Within PBEsol ΔSCF on r2SCAN+rVV10 geometries, a C atom (bonded to 2 H, O and C; one of 4 alike) of intact adsorbed Si(OEt)4 on (2×2)-O/Ru(0001) (0.25 ML, hcp hollow) (surface concentration Γ = 0.99 nm⁻²) (remark: its lab check passed, but had no case like this; the hole is probably overscreened in this small cell) is found to have a core-level C 1s binding energy (from the Fermi level, calibrated to one measured line) of 286.23 eV.
Within r2SCAN ΔSCF on r2SCAN+rVV10 geometries, a C atom (bonded to 2 H, N and C; C-N 1.46 Å, C-C 1.52 Å; one of 3 alike) of intact adsorbed Hf(NEtMe)4 on amorphous SiO2 surface at a coverage of 4.1 OH per nm² (surface concentration Γ = 0.69 nm⁻²) (remark: its lab check passed, but had no case like this; one small patch, and a learned potential made the glass; the surface is metastable, as it has a lower form; at best metastable, as a reacted form is lower) is found to have a core-level C 1s binding energy (from the vacuum level of the adsorbate-free surface, calibrated to one measured line) of 290.88 eV.
Within RPBE ΔSCF on r2SCAN+rVV10 geometries, a C atom (bonded to O and Ru, and to 2 Mo of the surface) of intact adsorbed tricarbonyl(2,3-dimethylbutadiene)ruthenium on p(2×1)-O/Mo(110) (0.5 ML, threefold hollow) (surface concentration Γ = 0.89 nm⁻²) (remark: its lab check passed, but had no case like this; at best metastable, as a reacted form is lower) is found to have a core-level C 1s binding energy (from the Fermi level, calibrated to one measured line) of 284.70 eV.
Within r2SCAN ΔSCF on r2SCAN+rVV10 geometries, a C atom (in CHO2; bonded to H and 2 O) of reacted HCOOH (split into CHO2 (on Al) and H (on O)) on amorphous Al2O3 surface at a coverage of 7.2 OH per nm² (surface concentration Γ = 0.90 nm⁻²) (remark: one small patch, and a learned potential made the glass; the surface is metastable, as it has a lower form; other products may be lower; less sure, as electrons probably drifted into a level that the hole pulls down) is found to have a core-level C 1s binding energy (from the vacuum level of the adsorbate-free surface, calibrated to one measured line) of 294.25 eV.
A C atom (in C5H7O2; bonded to H and 2 C) of reacted acetylacetone (enol) (split into C5H7O2 (on Hf) and H (on O)) on (001)-oriented monoclinic HfO2 after surface hydroxylation (7.6 × 10¹⁴ OH/cm² in bridging sites) (surface concentration Γ = 0.95 nm⁻²) was studied in HSE06 ΔSCF on r2SCAN+rVV10 geometries (remark: its lab check passed, but had no case like this; other products may be lower), where its core-level C 1s binding energy (from the vacuum level of the adsorbate-free surface, calibrated to one measured line) equals 289.09 eV.
Within HSE06 ΔSCF on r2SCAN+rVV10 geometries, a C atom (in CH3; bonded to 3 H, and to Si of the surface) of reacted CH2 (turned into CH3 (with H from the slab, on Si)) on Si(100)-(2×1):H with H–Si–Si–H dimers (surface concentration Γ = 0.85 nm⁻²) (remark: other products may be lower) is found to have a core-level C 1s binding energy (from the vacuum level of the adsorbate-free surface, calibrated to one measured line) of 288.77 eV.
Within r2SCAN ΔSCF on r2SCAN+rVV10 geometries, a C atom (in C6H14NSi; bonded to 3 H and C; one of 4 alike) of reacted SiH3(NiPr2) (split into C6H14NSi (on Ir) and 3 × H (on Ir)) on adsorbate-free Ir(111) (surface concentration Γ = 0.98 nm⁻²) (remark: its lab check passed, but had no case like this; other products may be lower; the hole is probably overscreened in this small cell; a charge-transfer final state, so the main line may lie higher) is found to have a core-level C 1s binding energy (from the Fermi level, calibrated to one measured line) of 284.60 eV.
Within r2SCAN ΔSCF on r2SCAN+rVV10 geometries, a C atom (in C6H18N3Si; bonded to 3 H and N; one of 6 alike) of reacted SiH(NMe2)3 (split into C6H18N3Si (on Co and Si) and H (on Co)) on clean CoSi2(111) surface with Si–Co–Si trilayer termination (surface concentration Γ = 0.91 nm⁻²) (remark: its lab check passed, but had no case like this; other products may be lower) is found to have a core-level C 1s binding energy (from the Fermi level, calibrated to one measured line) of 285.92 eV.
A C atom (bonded to 2 H and C, and to Ru of the surface) of intact adsorbed C2H4 on clean RuAl(110) slab (surface concentration Γ = 1.00 nm⁻²) was studied in r2SCAN ΔSCF on r2SCAN+rVV10 geometries (remark: its lab check passed, but had no case like this), where its core-level C 1s binding energy (from the Fermi level, calibrated to one measured line) equals 283.52 eV.
Within HSE06 ΔSCF on r2SCAN+rVV10 geometries, a C atom (in C4H12NSi; bonded to 3 H and Si; one of 2 alike) of reacted SiMe3(NMe2) (split into C4H12NSi (on Ga and N) and CH3 (on Ga)) on clean GaN(10-10) slab (surface concentration Γ = 1.01 nm⁻²) (remark: its lab check passed, but had no case like this; other products may be lower) is found to have a core-level C 1s binding energy (from the vacuum level of the adsorbate-free surface, calibrated to one measured line) of 289.35 eV.
Within r2SCAN ΔSCF on r2SCAN+rVV10 geometries, a C atom (bonded to 3 H and C; the lower in binding energy of 2 such; one of 2 alike) of gaseous N,N'-diisopropylformamidine (HiPr-fmd) (single molecule in vacuum) is found to have a core-level C 1s binding energy (from the vacuum level, calibrated to one measured line) of 289.97 eV, a core-level C 1s binding-energy shift (relative to C bonded to 4 H in gaseous CH4) of -0.87 eV, an initial-state part of the C 1s shift (relative to C bonded to 4 H in gaseous CH4) of -0.10 eV and a final-state (screening) part of the C 1s shift (relative to C bonded to 4 H in gaseous CH4) of -0.77 eV.
A C atom (bonded to 3 H and O; one of 3 alike) of gaseous trimethoxy(propyl)silane (Si(nPr)(OMe)3) (isolated molecule) was studied in HSE06 ΔSCF on r2SCAN+rVV10 geometries, where its core-level C 1s binding energy (from the vacuum level, calibrated to one measured line) equals 292.13 eV and its core-level C 1s binding-energy shift (relative to C bonded to 4 H in gaseous CH4) equals 1.29 eV.
Within r2SCAN ΔSCF on r2SCAN+rVV10 geometries, a C atom (bonded to 2 O and C, and to N of the surface) of intact adsorbed CF3COOH on bare TiN(100) (coverage 0.86 per nm²) (remark: its lab check passed, but had no case like this; at best metastable, as a reacted form is lower) is found to have a core-level C 1s binding energy (from the Fermi level, calibrated to one measured line) of 289.42 eV.